Simulation summary

Compound, System, Theory, Length of the Ta–F bond that is cleaved in the reaction [angstrom], Tantalum-fluorine bond order from Mayer analysis for the bond that the reaction breaks, Length of the H–O bond that is cleaved in the reaction [angstrom], Hydrogen-oxygen bond order from Mayer analysis for the bond that the reaction breaks, Ta–O distance (bond formed in the reaction) [angstrom], Mayer bond order of the Ta–O bond formed in the reaction
reactant-complex minimum on the gas-phase potential energy surface for the protolysis TaF5 + CH3C(O)OH → Ta(CH3C(O)O)F4 + HF, spin multiplicity 1, ωB97X-D3(BJ), 1.95, 0.78, 1.00, 0.88, 2.18, 0.45